Compound  Symmetry  System  Functional  Result  lab value
SnSb (tin antimonide)  P4/mmm  uniaxial strain ∥ [110]: +0.75%  PET-OMAD-S (machine-learned potential)  softest optical mode frequency at q = 0 (negative if unstable) 30.13 cm⁻¹  -
KNO3 (nitrate of potash)  R3m  uniaxial strain ∥ [1-100]: +2%  GGA-PBE  softest optical mode frequency at q = 0 (negative if unstable) 67.75 cm⁻¹; mean clamped-ion dielectric constant 2.129; zero-frequency electronic refractive index (directional average) 1.459  unstrained KNO3 (Pnma): refractive index 1.335 (at 589 nm, lower of two listed indices)
PbHf2SiO8  P3m1  -  SevenNet-0 (machine-learned potential)  softest optical mode frequency at q = 0 (negative if unstable) -86.98 cm⁻¹  -
PdO8ICl  R3  -  rVV10  softest optical mode frequency at q = 0 (negative if unstable) -97.25 cm⁻¹  -
ordered AlSe0.5S0.5  P-6m2  -  PBE+D3  softest optical mode frequency at q = 0 (negative if unstable) 23.89 cm⁻¹  -
AlB3N2P2  Imm2  -  PET-OMat-S+D3(BJ) (machine-learned potential)  softest optical mode frequency at q = 0 (negative if unstable) 32.87 cm⁻¹  -
Sn2SSeTe2  C2/m  -  SevenNet-0 (machine-learned potential)  softest optical mode frequency at q = 0 (negative if unstable) 18.63 cm⁻¹  -
CdHgSSe  P3m1  under biaxial strain of -3% in the (0001) plane  optB88-vdW  softest optical mode frequency at q = 0 (negative if unstable) 22.43 cm⁻¹  -